We ran DFT-HSE06 on the palladium oxide PdO2 (Pnnm) and found that its calculated E_gap is 2.12 eV. When the scandium vanadium carbide Sc6V24C25 (P4/m) is calculated with DFT-r2SCAN, the calculated E_gap is 0.00 eV.